DFT results

Cs3FeSe3 [Cmce] was studied in r2SCAN+rVV10, where its conduction-band effective mass equals 34.00 m_e.

Within r2SCAN+U, Li4MnB2O6 [Pnnm] is found to have a m*_h,∥c of 1.0 m_e.

Within r2SCAN+U+rVV10, C2H6MnO6S [Fddd] is found to have a bulk-to-shear modulus ratio of 2.14, a compressional wave velocity of 5.07 km/s, a transverse wave speed c_T of 2.72 km/s, an average sound velocity of 3.03 km/s, a Debye temp. of 434 K and a glass limit of κ_lat of 1.4 W m-1 K-1.

Within r2SCAN, GaZn2Ag3 [Cmcm] is found to have a mean Ag Bader volume of 18.0 Å3, a mean Zn Bader volume of 14.5 Å3 and a mean Ga Bader volume of 15.7 Å3.

RhCdF6 [R-3] was studied in r2SCAN, where its Curie-Weiss temperature θ_CW equals -0.26 K.

Within r2SCAN+rVV10, ZrScTe4 [P2/m] is found to have a spectral reflectance R(λ) at 450 nm of 30 %, a spectral reflectance R(λ) at 550 nm of 39 %, a spectral reflectance R(λ) at 633 nm of 44 % and a spectral reflectance R(λ) at 650 nm of 43 %.

Within r2SCAN+U, CrMnLaCaO6 [Pc] is found to have an average volume per atom of 11.1 Å3/atom.

YNi2Ga2 [P4/nmm] was studied in r2SCAN, where its electronic DOS at the Fermi energy equals 0.63 per eV per atom.

SrAgGa3 [I-4m2] was studied in r2SCAN, where its average imaginary part of the interband relative permittivity (800–2500 nm) equals 20.

Within r2SCAN, BaRhIn [C2/m] is found to have an ε″ (interband, 0.5 eV) of 45, an ε″ (interband, 0.75 eV) of 35, an ε″ (interband, 1 eV) of 22, an ε″ (interband, 1.25 eV) of 20, an ε″ (interband, 1.5 eV) of 18 and an ε″ (interband, 2 eV) of 14.

Sc5Co4Ru [P4/mmm] was studied in r2SCAN, where its logarithmic volume derivative of the magnetic moment equals 1.97 and its inverse volume compressibility equals 106 GPa.

Within r2SCAN, AlNiLu [P-62m] is found to have a ħω_p of 4.41 eV, a root-mean-square Fermi velocity of 4.44 ×10⁵ m/s, a ρ_0 × λ of 12.0 ×10⁻¹⁶ Ω m², a lowest plasma frequency ω_p of 3.62 eV, a largest intraband plasma frequency of 5.67 eV and a ρλ product along the best axis of 7.35 ×10⁻¹⁶ Ω m².

PdCaF4 [P21/c] was studied in r2SCAN, where its largest magnetic moment from the spin density integrated over an atomic sphere equals 1.39 μ_B, its mean spin splitting ⟨ΔE_s⟩ of the filled bands (topmost 1 eV) equals 0.023 eV, its mean spin splitting ⟨ΔE_s⟩ of the empty bands (lowest 1 eV) equals 0.009 eV and its ΔE (lowest non-altermagnetic order minus lowest altermagnetic order) equals 0.0 meV per magnetic atom.

Ca2Ni3Si5 [Ibam] was studied in r2SCAN, where its computed energy band gap equals 0.00 eV.

Within r2SCAN, AmAsO4 [I41/a] is found to have a computed direct band gap of 0.79 eV and a computed electronic band gap E_g with SOC included of 0.37 eV.

Within r2SCAN, LaRuIr2Al4 [R-3m] is found to have an electronic DOS at the Fermi energy of 0.41 per eV per atom.

Within r2SCAN, BaIrAl2 [R-3m] is found to have a Fermi-level density of states g(E_F) in the presence of SOC of 0.62 per eV per atom.

Within r2SCAN, Cu2Pd5V [I4/mmm] is found to have an energy above the hull (EAH) of 0.0 meV per atom, an energy of cohesion of 4.32 eV per atom and a calculated density of 10.6 g/cm^3.

PaAgLi2S4 [P2/m] was studied in r2SCAN, where its mean Bader effective charge Q_B of Li equals 0.91 e, its mean Bader effective charge Q_B of Ag equals 0.49 e, its mean Bader effective charge Q_B of Pa equals 2.33 e and its mean Bader effective charge Q_B of S equals -1.16 e.

Within r2SCAN, Sc2HfGa [P4/mmm] is found to have an absorption cross section per unit volume of a small sphere in water from 400 to 700 nm of 17 μm²/μm³ and an absorption cross section per unit volume of a small sphere in water from 700 to 1350 nm of 5.7 μm²/μm³.

The 193Ir Mössbauer parameters of IrNiSr2Ge2 [Ibam] was studied in r2SCAN+rVV10, where its isomer shift at Ir nuclei with respect to a metallic Ir absorber equals -0.17 mm/s.

Mg3Pd2PtIn3 [P-62m] was studied in r2SCAN, where its n(In 5p) per atom summed over filled states equals 2.6 and its occupied In 5p band center relative to the Fermi level equals -3.13 eV.

Sc3Ir2In4 [P-6] was studied in r2SCAN, where its n(Sc 3d) per atom summed over filled states equals 1.8, its occupied Sc 3d band center relative to the Fermi level equals -2.05 eV, its n(Ir 5d) per atom summed over filled states equals 8.1, its occupied Ir 5d band center relative to the Fermi level equals -2.64 eV, its n(In 5s) per atom summed over filled states equals 1.1 and its occupied In 5s band center relative to the Fermi level equals -6.20 eV.

Within r2SCAN+rVV10, Np2LaCs3Te6 [C2/m] is found to have an average volume per atom of 41.7 Å3/atom.